- hexagonal ordered Al<sub>0.5</sub>InGa<sub>0.5</sub>O<sub>3</sub> [P-6m2, No. 187], Sn-for-In substitution (Sn<sub>In</sub>), 1/6 substitution: DFT-PBE substitution energy 0.96 eV
- CRe$_2$ [#194]: DFT-PBE density of states within about 0.4 eV of the Fermi level 0.264 states/eV per atom
- Pd: rSCAN density of states within about 0.2 eV of the Fermi level 2.007 states/eV per atom, mean Fermi velocity 2.977 10⁵ m/s
- AlAs$_3$Ga$_2$ [#44], (010) surface, film 6.0 angstroms in thickness: HSE06@PBE electron affinity 4.77 eV
- Cd$_3$Hg$_3$S$_5$Se [#156]: SCAN theoretical widest gap near the Fermi level 0.219 eV, theoretical gap between filled and empty levels 0.219 eV
- I$_6$Pb$_2$Sn [#164], selenium substituting for iodine (site 1 of 3), 1/24 substitution: PBE+D3(BJ) lattice constant a 4.481 Å, lattice constant c 20.94 Å, mean distance from the doped site to its 3 nearest neighbours 2.915 Å, change in volume per atom -1.977 %
- B$_6$La [#221], neutral lanthanum vacancy, 28 atoms per supercell: DFT (LDA) density of states within about 0.4 eV of the Fermi level 0.057 states/eV per atom
- phenacite-type Ge$_3$N$_4$, (0001) surface, film 6.2 angstroms in thickness: HSE06@PBE electron affinity 4.77 eV
- NbMoN2 [P3m1], neutral N vacancy (site 1 of 4), 32-atom cell: DFT (r2SCAN) density of states within about 0.4 eV of the Fermi level 0.343 states/eV per atom
- HfO$_8$Ti$_3$ [#10], tantalum substituting for titanium (site 1 of 2), 1/6 substitution: DFT-PBE (remark: doubtful) net spin moment of the cell 0.038 μB, largest spin moment on one atom 0.051 μB
- As$_2$Cd [#98], germanium substituting for arsenic, doped with 25% germanium and biaxially strained by +1% in the (001) plane: DFT-PBEsol lattice constant c 4.607 Å, mean distance from the doped site to its 4 nearest neighbours 2.574 Å, change in volume per atom -0.918 %
- Al$_2$GaInSb$_4$ [#1], zinc substituting for aluminum (site 2 of 2), 1/8 substitution: DFT-PBE lattice constant a 4.445 Å, lattice constant b 7.734 Å, lattice constant c 7.747 Å, mean distance from the doped site to its 4 nearest neighbours 2.669 Å, change in volume per atom -0.463 %
- GeN$_4$Si$_2$ [#11]: DFT-PBEsol (remark: doubtful) formation energy -0.82 eV per atom
- Bi4Sb2Te4S5, sheet: HSEsol theoretical band gap 0.98 eV
- Pb$_5$S$_3$Se$_2$ [#166], (11$\bar{2}$0) surface, film 6.3 angstroms in thickness: DFT-PBE theoretical band gap 0.00 eV
- BaTe, (110) film, approximately 10 Å thick, with Cd on the outermost Ba sites: DFT-PBEsol mean distance to the nearest neighbour 3.058 Å, height between the outermost atoms 7.236 Å, distance from a replaced site to the nearest atom of the rest of the film 2.868 Å